Compound & System & Theory & Remark & Result \\
\hline
amorphous mixed oxide of indium, gallium and zinc in the atomic proportions 1:1:2 & Zn atom (bonded to 4 O at 1.98 to 2.18 Å), non-defective cell, melt-quench realization 8 & r2SCAN meta-GGA & such values missed their lab check; a learned potential made the glass & ⁶⁷Zn NQCC (C_Q) 18.1 MHz; η (EFG) 0.29 \\
amorphous InGaZnO$_4$ quenched at 3 K/ps & Zn atom (bonded to 5 O; 3.16 Å from the defect) at interstitial H (charge +1; as a hydroxyl; nearest metals Ga at 2.4 Å, Zn at 2.5 Å, In at 2.6 Å, In at 3.1 Å and Zn at 3.1 Å) & r2SCAN meta-GGA & such values missed their lab check; a learned potential made the glass & ⁶⁷Zn NQCC (C_Q) -32.7 MHz; η (EFG) 0.78 \\
amorphous Ga-Zn oxide (Ga:Zn = 1:5) & Zn atom (bonded to 5 O at 2.01 to 2.47 Å), defect-free, quenched sample 6 & r2SCAN meta-GGA & such values missed their lab check; a learned potential made the glass & ⁶⁷Zn NQCC (C_Q) -16.2 MHz; η (EFG) 0.29 \\
a-GaZnO (Ga:Zn = 1:2) & Zn atom (bonded to 5 O; 3.84 Å from the defect) at an O vacancy (charge 0; the missing O was bonded to 1 Ga and 3 Zn; nearest metals Zn at 1.4 Å, Ga at 1.7 Å, Zn at 1.9 Å, Zn at 2.4 Å and Zn at 3.4 Å) & LAK on r2SCAN geometries & such values missed their lab check; a learned potential made the glass & ⁶⁷Zn NQCC (C_Q) -24.0 MHz \\